| formula | space group | case | method | strain energy Es [meV per atom] | mean in-plane stress σ∥ (positive = tensile) [GPa] |
|---|---|---|---|---|---|
| Ge3Si7 | Cm | -2% biaxial strain in the (100) plane | GFN1-xTB (tight binding) | 9.152 | -3.298 |